Computed values

Ga2InScO6 (space group R3), (0001)-plane biaxial strain: -0.75% by PBE → computed band gap 2.69 eV
Ni2PdSi6 (space group I4/mmm), under 4.5 GPa by RPBE → density of states within about 0.2 eV of the Fermi level 0.303 states/eV per atom
PdCoNi6 (space group P4/mmm) by PW91 → computed band gap 0.00 eV
CoAgAl2 (space group P3m1) by MACE-MPA-0 (machine-learned potential) → shear modulus (Hill average) 36.84 GPa, Young's modulus (Hill average) 99.38 GPa, elastic constant C11 159.7 GPa, elastic constant C12 85.89 GPa, elastic constant C13 75.17 GPa, elastic constant C33 194.6 GPa